r2SCAN molecular dynamics predicts that the recoil ejection of Ga from the surface of clean GaP(110) (Ga sitting 0.60 Å below the top atom, 3-fold coordinated to substrate P, one run after a 7.103 eV kick straight out along the normal, lateral cell area 1.25 nm², 0 K) has a sphere-integrated magnetic moment on the Ga after 109.97 fs of 0.00 Bohr magnetons, a sphere-integrated magnetic moment on the Ga after 134.38 fs of 0.00 Bohr magnetons and a sphere-integrated magnetic moment on the Ga after 159.42 fs of 0.00 Bohr magnetons.